{"compound": "addition VOCl3(g) + HCl(g) → V(OH)Cl4(g)", "method": "transition-state theory with Eckart tunneling on PW6B95-D3(BJ)//ωB97X-D3(BJ)", "remark": "not checked against measurements; may be far slower at low pressure", "log10 of the rate constant in cm³ molecule⁻¹ s⁻¹ (100 °C, high-pressure limit)": -28.3, "log10 of the rate constant in cm³ molecule⁻¹ s⁻¹ (200 °C, high-pressure limit)": -25.1, "log10 of the rate constant in cm³ molecule⁻¹ s⁻¹ (300 °C, high-pressure limit)": -23.0, "log10 of the rate constant in cm³ molecule⁻¹ s⁻¹ (400 °C, high-pressure limit)": -21.5}
{"compound": "CH3CH(CH3)OH* → CH3CH(CH3)O* + H* on W(110)", "method": "r2SCAN+rVV10//rev-vdW-DF2", "remark": "not checked against measurements", "reaction energy (each species adsorbed separately) [eV]": -1.74}
{"compound": "clean (0001) facet of α-phase Al2O3", "system": "ordered monolayer of the thiol C12H23F3S (R-SH → RS* + H*, R = 12,12,12-trifluorododecyl, H* on a surface anion)", "method": "BEEF-vdW on rev-vdW-DF2 geometries", "remark": "not checked against measurements; a small difference, which magnifies errors; at one density or more, includes a rearrangement of the surface; at one density or more, a surface atom has sunk, which raises the work function, and another form may be as low", "reaction energy per added molecule (on going from 3.41 to 3.83 per nm², negative if favourable) [eV]": 0.0}
{"compound": "gas-phase ligand exchange between SiH2I2 and Al(CH3)3 to form SiH2ICH3 and Al(CH3)2I", "method": "r2SCAN-D4//ωB97X-D3(BJ)", "remark": "not checked against measurements", "reaction enthalpy at 298 K [kJ/mol]": -90.6}